DFT results

Zr3S (space group P6322) by PBEsol => E_f -0.84 eV/atom
Al3B5N6As2 (space group Pmm2) by rev-vdW-DF2 => V/N 12.9 Å³/atom
TiHfN2 (space group R-3m), at 4 GPa by TM => DOS within ~0.2 eV of EF 0.387 states/eV per atom, average vF 6.603 10⁵ m/s
Ga4BN2As3 (space group R3m) by MS-PBEl (remark: doubtful: it includes the strain energy of another functional's geometry) => E_f 0.33 eV/atom